Simulation summary

## a shorted capacitor of wurtzite Zn0.67Mg0.33O (0001) between N-ended ZrN(111) electrodes, 8 cation planes thick, ordered alloy with zigzag chains of the rarer cation, rock-salt ZrN strained to fit the film, abrupt single-domain model, at the interface that the polarization points toward
r2SCAN+rVV10 results
remark: not checked against measurements; an electrode reconstructed
N_contacts/A for Zn(film)–Zr(electrode): 22.0 per nm²
shortest Zn(film)–Zr(electrode) distance: 3.48 Å
avg. contact length, film Zn to electrode Zr: 3.49 Å
N_contacts/A for Mg(film)–Zr(electrode): 11.0 per nm²
shortest Mg(film)–Zr(electrode) distance: 3.54 Å
avg. contact length, film Mg to electrode Zr: 3.55 Å